DFT results

[hybrid DFT (HSE06)] Sn8S5SeTe2 in P2/m: computed energy gap = 0.00 eV